Calculated properties

oxygen on a monolayer of Ti on Ir(111) at +8% strain was studied in r2SCAN (our DFT code, free layers: 2, layers: 4), where its O adsorption energy at 1/4 ML equals -7.16 eV and its upright O vibration at 1/4 ML equals 463 cm⁻¹.
Within the mean of r2SCAN and BEEF-vdW, O* on +2%-strained Ni_ML/Zn/Ni(111) is found to have a O adsorption energy at 1/4 ML of -2.41 eV, a O adsorption energy from 1/4 to 1/2 ML of -1.50 eV, a O adsorption energy from 1/2 to 1 ML of 0.0763 eV, a change in work function at 1/4 ML of 0.66 eV, a upright O vibration at 1/4 ML of 491 cm⁻¹ and an energy of swapping the top two layers under oxygen of 0.074 eV/atom.
O/Rh(111) at +3.5% strain was studied in PET-MAD (a learned potential), where its O adsorption energy at 1/4 ML equals -3.22 eV, its O adsorption energy from 1/4 to 1/2 ML equals -2.63 eV, its O adsorption energy from 1/2 to 1 ML equals -1.81 eV and its upright O vibration at 1/4 ML equals 471 cm⁻¹.
oxygen on Nb(110) at +1.7% strain was studied in BEEF-vdW (Quantum ESPRESSO, free layers: 2, k points: 12, layers: 4), where its O adsorption energy at 1/4 ML equals -4.75 eV, its change in work function at 1/4 ML equals -0.03 eV and its upright O vibration at 1/4 ML equals 453 cm⁻¹.
O/Pt(111) at +2.5% strain was studied in the mean of r2SCAN and BEEF-vdW, where its O adsorption energy at 1/4 ML equals -1.30 eV, its O adsorption energy from 1/4 to 1/2 ML equals -0.859 eV, its O adsorption energy from 1/2 to 1 ML equals 0.17 eV, its upright O vibration at 1/4 ML equals 425 cm⁻¹ and its energy of swapping the top two layers under oxygen equals 0.00 eV/atom.
O_ads on Ni(111) covered with one monolayer of Fe was studied in r2SCAN (our DFT code), where its O adsorption energy at 1/4 ML equals -3.37 eV, its O adsorption energy from 1/4 to 1/2 ML equals -2.31 eV, its O adsorption energy from 1/2 to 1 ML equals -1.35 eV and its upright O vibration at 1/4 ML equals 523 cm⁻¹.
oxygen on V(110) at -3% strain was studied in the mean of r2SCAN and BEEF-vdW, where its O adsorption energy at 1/4 ML equals -5.04 eV, its O adsorption energy from 1/4 to 1/2 ML equals -4.29 eV, its O adsorption energy from 1/2 to 1 ML equals -3.18 eV, its change in work function at 1/4 ML equals -0.25 eV, its upright O vibration at 1/4 ML equals 510 cm⁻¹ and its energy of swapping the top two layers under oxygen equals 0.00 eV/atom.
O/Sc(0001) at -4% strain was studied in BEEF-vdW (VASP), where its O adsorption energy at 1/4 ML equals -5.99 eV, its O adsorption energy from 1/4 to 1/2 ML equals -5.99 eV, its O adsorption energy from 1/2 to 1 ML equals -6.14 eV, its change in work function at 1/4 ML equals 0.23 eV and its upright O vibration at 1/4 ML equals 330 cm⁻¹.
the O-covered Ir–Pt–Ir(111) surface was studied in PET-MAD (a learned potential), where its O adsorption energy at 1/4 ML equals -3.27 eV, its O adsorption energy from 1/4 to 1/2 ML equals -2.67 eV, its O adsorption energy from 1/2 to 1 ML equals -1.06 eV and its upright O vibration at 1/4 ML equals 533 cm⁻¹.
Within PET-MAD (a learned potential), oxygen on a monolayer of Pt on Ag on Pt(111) at +3% strain is found to have a O adsorption energy at 1/4 ML of -2.49 eV, a O adsorption energy from 1/4 to 1/2 ML of -1.54 eV, a O adsorption energy from 1/2 to 1 ML of -0.164 eV and a upright O vibration at 1/4 ML of 392 cm⁻¹.
Within PET-MAD (a learned potential), the Mo/Ru/Os(0001) surface (one Mo layer) with adsorbed oxygen is found to have a O adsorption energy at 1/4 ML of -5.44 eV, a O adsorption energy from 1/4 to 1/2 ML of -4.97 eV, a O adsorption energy from 1/2 to 1 ML of -4.64 eV and a upright O vibration at 1/4 ML of 525 cm⁻¹.
oxygen on a monolayer of Pd on Os on Pt(111) at +2% strain was studied in PET-MAD (a learned potential), where its O adsorption energy at 1/4 ML equals -1.94 eV, its O adsorption energy from 1/4 to 1/2 ML equals -1.40 eV, its O adsorption energy from 1/2 to 1 ML equals -0.341 eV and its upright O vibration at 1/4 ML equals 416 cm⁻¹.